At the HSE06 level, Ca3PtSr (space group Pm-3m, cubic) shows a DOS near EF (about ±0.2 eV) of 0.430 states/eV per atom.

According to HSE12, AuIn2La3 (space group P4/mmm, tetragonal) has a DOS near EF (about ±0.2 eV) of 0.594 states/eV per atom.

According to SCAN, MgLaAuGa (space group F-43m) (remark: doubtful) has a DOS near EF (about ±0.2 eV) of 0.410 states/eV per atom.

According to optB88-vdW, Cu2GaIr (space group P4/mmm, tetragonal) has a DOS near EF (about ±0.2 eV) of 0.265 states/eV per atom and an average Fermi velocity of 6.528 10⁵ m/s.

According to WC, VAu (space group Pmma) has a DOS near EF (about ±0.2 eV) of 1.046 states/eV per atom and an average Fermi velocity of 2.666 10⁵ m/s.

At the r2SCAN+rVV10 level, ordered Ta1.5Nb0.5Rh2In (space group Amm2, orthorhombic) (biaxial ε∥ = +1.6%, (010) plane) shows a DOS near EF (about ±0.2 eV) of 0.684 states/eV per atom.

According to HSE06, ZrRu2Si2 (space group I4/mmm) (on the lattice of ZrNi2Si2) has a DOS near EF (about ±0.2 eV) of 0.507 states/eV per atom.

According to HSE06, BaAuGe2 (space group R-3m) has a DOS near EF (about ±0.2 eV) of 0.266 states/eV per atom and an average Fermi velocity of 7.785 10⁵ m/s.

According to OFR2, B2 InRh (biaxial ε∥ = +0.8%, (110) plane) has a DOS near EF (about ±0.2 eV) of 0.604 states/eV per atom, an average Fermi velocity of 4.017 10⁵ m/s, a strain energy per atom of 1.368 meV atom⁻¹ and a mean in-plane stress σ∥ (positive = tensile) of 1.792 GPa.

At the rev-vdW-DF2 level, CuMoTiZr (space group F-43m, cubic) shows a DOS near EF (about ±0.2 eV) of 0.784 states/eV per atom and an average Fermi velocity of 3.596 10⁵ m/s.

At the r2SCAN level, PdTiZr (space group P4/nmm, tetragonal) (biaxially strained by +1.6% in the (001) plane, cell otherwise fixed) shows a DOS near EF (about ±0.2 eV) of 0.787 states/eV per atom, a strain energy per atom of 8.127 meV atom⁻¹ and a mean in-plane stress σ∥ (positive = tensile) of 4.471 GPa.

At the optB88-vdW level, Si2Te (space group Cmcm) (at 8 GPa) shows a DOS near EF (about ±0.2 eV) of 0.261 states/eV per atom.

At the HISS level, CGe8Pb (space group R3m, rhombohedral) (remark: doubtful) shows a DOS near EF (about ±0.2 eV) of 0.081 states/eV per atom.

According to LDA, Cu4MgSn (space group F-43m, cubic) has a DOS near EF (about ±0.2 eV) of 0.145 states/eV per atom.

According to LDA, Al5IrLa (space group P4/mmm, tetragonal) has a DOS near EF (about ±0.2 eV) of 0.263 states/eV per atom.

At the optB88-vdW level, Cu2GeSe2Te (space group Imm2, orthorhombic) shows a DOS near EF (about ±0.2 eV) of 0.137 states/eV per atom.

According to r2SCAN, Al4CuIrNi2 (space group Pmm2, orthorhombic) (remark: doubtful: the k-mesh, or the interpolation on it, may be too coarse) has a DOS near EF (about ±0.2 eV) of 0.271 states/eV per atom.

At the r2SCAN level, BaRh3B2 (space group P6/mmm) shows a DOS near EF (about ±0.2 eV) of 0.295 states/eV per atom, a direction-averaged ωp of 3.679 eV, an in-plane Drude plasma frequency of 3.177 eV, a bare c-axis plasma frequency ωp,c of 4.518 eV, an orientation-averaged ρλ product of 20.10 10⁻¹⁶ Ω m² and a product of resistivity and electron mean free path in the ab plane of 26.47 10⁻¹⁶ Ω m².

At the r2SCAN+SOC level, Nb4Pt (space group Fmmm, orthorhombic) shows a DOS near EF (about ±0.2 eV) of 1.036 states/eV per atom.

At the PBEsol level, AgMn2GaTe4 (space group I-42m) (remark: not the ground state) shows a DOS near EF (about ±0.2 eV) of 0.197 states/eV per atom, a DOS spin polarization near EF of -11.65 % and a maximum atom-resolved spin moment of 4.285 Bohr magnetons.

According to OFR2, ordered W0.4Mo0.6C (space group P-6m2, hexagonal) has a DOS near EF (about ±0.2 eV) of 0.194 states/eV per atom.

At the r2SCAN+SOC level, Se2SnTa (space group P-6m2, hexagonal) (under uniaxial strain of -0.75% in the [1-100] direction) shows a DOS near EF (about ±0.2 eV) of 0.387 states/eV per atom and an average Fermi velocity of 5.339 10⁵ m/s.

At the MS0 level, Al2CuIr (space group Cmme, orthorhombic) shows a DOS near EF (about ±0.2 eV) of 0.080 states/eV per atom.

According to LDA, NbNiTaZn (space group P4mm, tetragonal) has a DOS near EF (about ±0.2 eV) of 0.841 states/eV per atom and an average Fermi velocity of 3.476 10⁵ m/s.